Calculated properties

formula & symmetry & theory & m$_{e}$* (DOS) [m0] & effective density of states for electrons at T = 300 K [cm⁻³] & ΔE to next CB [eV] & effective mass (holes) [m0] & hole density-of-states effective mass [m0] & N$_{v}$ at 300 K [cm⁻³] \\
\hline
MgAg$_{2}$F$_{4}$ & I4/mmm, no. 139 & DFT (r2SCAN) & 0.50 & 8.8e+18 & 4.03 & 6.9 & 21 & 2.5e+21 \\
RhHgRbCl$_{6}$ & P312, no. 149 & r2SCAN+rVV10 & 12 & 1e+21 & 0.02 & 7.9 & 14 & 1.3e+21 \\